DFT (PBEsol) run on GaZnCu6 (P-6m2), Pd dopant on a Cu site (Pd_Cu) (site 1 of 2), 1-in-18 replacement finished: substitution energy = -0.68 eV
PET-MAD-S 1.6 (machine-learned potential) run on L12 Pt3Ag (Pm-3m), Rh substituting for Ag, 1 in 8 finished: substitution energy = -0.32 eV
OFR2 run on GaSc4N3 (P6_3/mmc), S dopant on a N site (S_N) (site 1 of 2), with 16.7% sulfur finished: density of states within about 0.4 eV of the Fermi level = 0.303 states/eV per atom
vdW-DF run on Ga2Ca2Sr (I4/mmm), (100) slab, 7.3 Å thin film (remark: doubtful: it includes the strain energy of another functional's geometry) finished: surface energy = 0.71 J/m2
DFT (r2SCAN) run on LaTi2FeO6 (R3) finished: density of states within about 0.4 eV of the Fermi level = 0.443 states/eV per atom, spin polarisation near the Fermi level = -86.90 %, largest spin moment on one atom = 3.517 μB
hybrid DFT (HSE06) run on Ag2AsS3 (Imm2), (010) slab, 11.4 Å thin film finished: calculated band gap = 0.00 eV
hybrid DFT (HSE06) run on Sn2NiAuPd (P3m1), Bi dopant on a Sn site (Bi_Sn) (next to 3 Ni and 3 Pd), 1-in-12 replacement finished: substitution energy = 0.86 eV
HSEsol run on Zn2Pt9Hf (P4/mmm), Pd dopant on a Pt site (Pd_Pt) (site 3 of 4), 1-in-18 replacement finished: density of states within about 0.4 eV of the Fermi level = 0.541 states/eV per atom
mBEEF run on Rb3As2 (C2/c) finished: density of states within about 0.4 eV of the Fermi level = 0.875 states/eV per atom
HSE06+D3(BJ) run on VMo3Se7Te (Cm), I dopant on a Se site (I_Se) (site 3 of 5), 1-in-28 replacement finished: substitution energy = 0.31 eV
BEEF-vdW run on FeCo2Ga (Fm-3m) finished: density of states within about 0.4 eV of the Fermi level = 0.424 states/eV per atom, spin polarisation near the Fermi level = -1.17 %, largest spin moment on one atom = 2.756 μB
hybrid DFT (HSE06) run on Pt7Ni2, (11-20) film, about 7 Å thick ({211} on the underlying cubic axes) finished: density of states within about 0.2 eV of the Fermi level = 0.573 states/eV per atom, spin polarisation near the Fermi level = -29.32 %, largest spin moment on one atom = 1.498 μB
vdW-DF3-opt1 run on CuAu2 (I4/mmm), Cd dopant on an Au site (Cd_Au), 1-in-18 replacement finished: density of states within about 0.4 eV of the Fermi level = 0.281 states/eV per atom
DFT (PBEsol) run on BiGaO3 (Pcca), (001) surface, 19.8 Å film finished: calculated smallest direct gap = 1.899 eV
DFT (r2SCAN) run on Cu4Sc2Y2O4Te3Se (I4mm) finished: formation energy = -1.98 eV/atom
DFT (LDA) run on AuIrTi4 (P4/mmm) (remark: doubtful: it includes the strain energy of another functional's geometry) finished: formation energy = -0.54 eV/atom